[r2SCAN+rVV10] Si(001)-(2×1):H with a single Ga atom directly beneath the reaction site, reaction H* + H* → H2(g) (recombinative desorption) at neighbouring atoms of two dimers in one row (Si-H and Si-H), 2.36 nm² supercell: change in activation barrier due to zero-point energy = -0.12 eV, ZPE correction to the reaction energy, with separated products as the final state = -0.13 eV
[RPBE//r2SCAN+rVV10] β-Si3N4(0001) with 6.0 NH2 and 6.0 NH per nm², reaction N-H* + Hf(NEt2)4 → N-Hf(NEt2)3* + HNEt2 (first ligand exchange), 1.50 nm² cell (remark: r2SCAN+rVV10 missed its lab check on barriers): surface reaction barrier from the adsorbed reactant, E_act = 2.22 eV, energy of the transition state above the separated reactants = 3.00 eV, reverse activation barrier measured from the adsorbed final state = 0.15 eV
[ωB97M-V//ωB97X-D3(BJ)] gas-phase dissociative ionization e⁻ + Ru(allyl)(CO) → Ru(allyl)⁺ + CO + 2 e⁻ (remark: not checked against measurements): thermochemical reaction threshold ΔE(0 K) = 8.47 eV
[r2SCAN+rVV10] clean (0001) surface of ruthenium, reaction SiMe3(NHSiMe3) → hmds* + H* (by N-H scission; SiMe3(NHSiMe3) = hexamethyldisilazane), surface cell area 1.01 nm² (remark: not checked against measurements): adsorbed-product state energy with respect to the isolated reactants (with annealing of the surface) = -1.14 eV
[harmonic transition-state theory on RPBE//rev-vdW-DF2] the reaction Co(CH2CHCH2)* + H* → Co* + CH3CHCH2* on Co(0001): log10 of the forward reaction rate per site in s⁻¹ at unit coverages and 200 °C = 0.2, log10 of the forward reaction rate per site in s⁻¹ at unit coverages and 300 °C = 2.5, log10 of the forward reaction rate per site in s⁻¹ at unit coverages and 400 °C = 4.1, lg(k_rev/s⁻¹) at 300 °C, site-normalised, unit coverages = 3.2
[r2SCAN+rVV10//rev-vdW-DF2] CH3CHCH2* → CH3CHCH* + H* on W(110) (remark: not checked against measurements): reaction energy with each species adsorbed separately = -0.78 eV
[PBEsol ΔSCF on HSE06 geometries] cation-terminated In0.5Ga0.5As(001)/Al2O3 heterostructure, In atom (bonded to 2 O at 2.07 to 2.10 Å and 2 As at 2.65 to 2.67 Å; 0.5 Å into the In0.5Ga0.5As from the interface) in a stack (remark: atoms' shifts narrowly missed their lab check; one small model of the interface; the alloy is an ordered stand-in): In 3d BE shift (reference: mean peak position inside the In0.5Ga0.5As) = 0.28 eV, initial-state shift ΔEB of the In 3d level relative to its mean in the interior of the In0.5Ga0.5As = -0.09 eV, In 3d final-state shift vs. the mean BE inside the In0.5Ga0.5As layer = 0.37 eV
[PBE0-D3(BJ)] gaseous In(mmp)3, mmp: 1-methoxy-2-methyl-2-propoxo: dipole moment = 2.55 D, E(HOMO) = -6.45 eV, calculated HOMO–LUMO gap = 6.17 eV, ZPE = 1253.3 kJ/mol, molar entropy under standard conditions of pressure, 298 K = 757 J/(mol K), harmonic wavenumber of the most intense infrared absorption = 1004 cm-1
[r2SCAN] interstitial N at the (211) twin boundary in C11b MoSi2, solute concentration at the boundary of 1 atom/0.85 nm² (remark: not checked against measurements): ΔW_sep per solute atom (Rice-Wang), as-cleaved solute site, negative for embrittlement = -1.15 eV, segregation-induced change in ideal work of fracture per unit area, solute staying at its as-cleaved site = -0.22 J/m², EFS^seg (interstitial site in bulk MoSi2, solute unmoved by the cleavage, negative = binding) = -3.42 eV
[r2SCAN+rVV10] freestanding Ga2O3 membrane with (001) faces and 6 cation layers, taken from the β polymorph (C2/m), indexed to lattice parameters 12.2, 3.0 and 5.8 Å, clean slab with relaxed in-plane lattice vectors, areas of the bulk-truncated slab (remark: not checked against measurements): mean cation q_Bader (cation layer 1 from the surface, two-face average) = 1.90 e, mean cation q_Bader (cation layer 2 from the surface, two-face average) = 1.95 e, mean cation q_Bader (cation layer 3 from the surface, two-face average) = 1.96 e
[RPBE//r2SCAN+rVV10] fluorinated bixbyite In2O3(111) with a bridging F density of 3.4 nm⁻², after 2-for-1 replacement of 1.7 O nm⁻² by F, reaction O(surface) + 2 HF(g) → 2 F(surface) + H2O(g), 1.78 nm² supercell (remark: not checked against measurements): coverage-averaged reaction energy, 0 → this coverage = -0.84 eV, mean ΔE_rxn from 1.1 nm⁻² up to this coverage = -0.97 eV
[optB88-vdW//rev-vdW-DF2] CH3C(NH)NH2 on Al/Co-terminated CoAl(110) (remark: the same calculation in rev-vdW-DF2 missed its lab check on binding energies): harmonic Gibbs free energy of adsorption at 10 Pa and 200 °C = -0.22 eV, harmonic Gibbs free energy of adsorption at 10 Pa and 300 °C = 0.09 eV, harmonic Gibbs free energy of adsorption at 10 Pa and 400 °C = 0.39 eV